## P4/nmm BiOI(001) on F-43m ZnSe(100)
r2SCAN+rVV10 with HSE06 band edges results
valence offset (film less substrate): -1.69 eV

## PbZrO3(001) grown on LaCuO2(01-12)
r2SCAN+rVV10 with HSE06 band edges results
valence offset (film less substrate): 0.16 eV
conduction offset (film less substrate): -0.12 eV

## NbFeSb(110) grown on LiTa3O8(110)
r2SCAN+rVV10 with HSE06 band edges results
valence offset (film less substrate): 3.92 eV
conduction offset (film less substrate): 0.27 eV

## GeSb2Te4(0001) grown on ScCl3(0001)
r2SCAN+rVV10 with HSE06 band edges results
valence offset (film less substrate): 4.33 eV